Calculated properties

When a surface Ge atom (bonded to O and Ge, and to 2 O of the adsorbate; 1.2 Å below the adsorbate-free surface's top heavy atom) beside reacted O3 (split into O (on Ge) and O2 (on Ge)) on (OH + H)/Ge(100)-(2×1) (one pair per dimer, all OH on one side of the row) (coverage 0.78 per nm²) is calculated with r2SCAN+rVV10 (remark: other products may be lower), the bonded Ge–O distance is 1.79 Å, the length of the Ge–Ge bond is 2.39 Å, the shortest Ge(surface)–O(adsorbate) bond length is 1.75 Å and the longest surface–adsorbate Ge–O bond is 1.81 Å.